PBEsol run on AuAgS [Fddd], (001) plane strained biaxially by -1.2% finished: lattice parameter a = 9.440 angstrom, b lattice parameter = 9.865 angstrom, lattice parameter c = 10.36 angstrom, ρ = 9.274 g/cm3, average nearest-neighbour interatomic distance = 2.417 angstrom, minimum first-shell distance around S = 2.309 angstrom; vs lab value: unstrained AuAgS (petrovskaite): density = 9.44 g/cm³ (X-ray density)
PBEsol run on AlCdZr4C2 [P-6m2] (remark: doubtful: it includes the strain energy of another functional's geometry) finished: formation energy from the elements = -0.67 eV/atom
PET-OMat-S (machine-learned potential) run on GaNaSe2 [I4/mcm] finished: formation energy from the elements = -0.84 eV/atom
HSE06@PBE run on Zn6S5Se [P3m1], (0001) plane strained biaxially by -3% finished: theoretical bandgap = 2.63 eV
PBEsol run on chalcopyrite GaCuSe2, (001) plane strained biaxially by +1.6%, remaining dimensions unchanged finished: lowest q = 0 optical phonon frequency ν_opt (minus sign if imaginary) = 64.33 cm-1
PET-MAD-S 1.6 (machine-learned potential) run on InGaSb2 [Ima2] finished: volume = 32.0 Å3/atom
MACE-MPA-0 (machine-learned potential) run on TiSiO4 [C2], (010) plane strained biaxially by +1% finished: strain energy = 1.030 meV per atom, mean in-plane stress (negative in compression) = 1.042 GPa
HSE06 run on MnAg2N2 [P-3m1] finished: theoretical bandgap = 0.00 eV